Simulation summary

[GGA-PBEsol] Ba2PtCuBi2 in P-6m2: E_f = -0.65 eV per atom
[AM05] Fe6AlGa in P4/mmm, 1 + 1 superlattice (remark: doubtful: it includes the strain energy of another functional's geometry): E_f = -0.15 eV per atom
[MS-PBEl] L12 SnNi3 in Pm-3m (remark: doubtful: it includes the strain energy of another functional's geometry): E_f = -0.20 eV per atom [observed: SnNi3 (LT, P63/mmc): formation enthalpy -93.8 kJ/mol (298 K)]
[AM05] Cr4In in I4/m (remark: not the ground state; doubtful: it includes the strain energy of another functional's geometry): E_f = 0.31 eV per atom
[r²SCAN] TaNbAsP in Pm, 2 + 2 superlattice: E_f = -0.88 eV per atom
[r²SCAN] LaZrCo2Si2 in P-3m1: E_f = -0.66 eV per atom
[PET-OMat-S (machine-learned potential)] Co4LiGaGe2 in P4/nmm, 2 + 2 superlattice: E_f = -0.21 eV per atom
[optPBE-vdW] InTe in P63/mmc: E_f = -0.30 eV per atom [observed: InTe (I4/mcm): formation enthalpy -17.2 kcal/mol (298 K)]
[optPBE-vdW] purple gold (AuAl2): E_f = -0.46 eV per atom [observed: formation enthalpy -30.2 kcal/mol (298 K)]
[HSE] Fe2CoPt2Ni in P4mm (remark: doubtful: it includes the strain energy of another functional's geometry): E_f = -0.32 eV per atom
[MACE-MPA-0 (machine-learned potential)] CoMoAs2 in P63/mmc: E_f = -0.27 eV per atom
[DFT-LDA] TiCo2Cu in P4/mmm: E_f = -0.29 eV per atom
[WC] Ti2CrCo in P4/mmm (remark: doubtful: it includes the strain energy of another functional's geometry): E_f = -0.23 eV per atom
[GGA-PBEsol] CdZn2BiSb in P3m1, 3 + 3 superlattice: E_f = 0.08 eV per atom
[r2SCAN+D3(BJ)] Sn4S2Se5Te in P3m1: E_f = -0.41 eV per atom
[GGA-PBEsol] La2Y2Mg2AlGa in Pma2, 2 + 2 superlattice: E_f = -0.30 eV per atom